DFT results

S (space group R-3) by CCSD(T) on pairs of molecules (with Hartree-Fock, MP2 and D4 for the rest) → E_latt from CCSD(T) 93.9 kJ/mol